Calculated properties

tetragonal C4H12Cl2CoN20 [P4nc], at a pressure of 16 GPa by DFT (r2SCAN) (remark: doubtful) -> electron band mass 2.56 mₑ
rhombohedral Cd1 Pb3 Sn1 Te5 [R3m] by DFT (r2SCAN) -> electron band mass 0.13 mₑ
monoclinic Hf1 O4 Sn1 [C2/m] by DFT (PBEsol) -> electron band mass 0.56 mₑ
monoclinic S1 Se1 W1 [Pm] by GFN1-xTB (tight binding) (remark: doubtful: it relaxed to a cell whose proportions differ from the given one's by over 8%) -> electron band mass 0.74 mₑ
orthorhombic Al2 Nb1 O8 V1 [Pmma] by DFT (r2SCAN) (remark: doubtful) -> electron band mass 3.91 mₑ
Ba2SrI6 [P-62m] by DFT (PBEsol) -> electron band mass 0.48 mₑ
hexagonal Ca1 O3 Pt1 [P6_322] by DFT (PBEsol) (remark: doubtful) -> electron band mass 1.77 mₑ
wurtzite MgTe, -4.5% [11-20] uniaxial strain, lateral dimensions fixed by DFT (PBEsol) -> electron band mass 0.17 mₑ